Simulation summary

[DFT-PBE] zinc-blende SiGe: V/N = 21.9 Å3/atom